First-principles data

Q: What does DFT-PBEsol give for V7CrC4O4 [Cm]?
A: The heat of formation is -1.20 eV atom⁻¹.

Q: What does DFT-PBEsol give for Ba12Al2Zn [I4/m]?
A: The heat of formation is -0.07 eV atom⁻¹.

Q: What does DFT-r2SCAN give for ordered Mg0.8Zn0.2Se [I-4m2]?
A: The heat of formation is -1.34 eV atom⁻¹.

Q: What does optPBE-vdW give for La2Lu4IrTe2 [Amm2]?
A: The heat of formation is -0.73 eV atom⁻¹.

Q: What does PET-OMat-S (machine-learned potential) give for TbTlSe2 [R-3m]?
A: The heat of formation is -1.40 eV atom⁻¹.

Task: estimate the OFR2 result for IrCo2Ni [P4/mmm] (remark: doubtful: it includes the strain energy of another functional's geometry).
Answer: heat of formation 0.03 eV atom⁻¹

Q: What does BEEF-vdW give for NbWSe4 [Pmma]?
A: The heat of formation is -0.65 eV atom⁻¹.

Q: What does r2SCAN-L give for PtNi3Si4 [P21/m] (remark: doubtful: it includes the strain energy of another functional's geometry)?
A: The heat of formation is -0.43 eV atom⁻¹.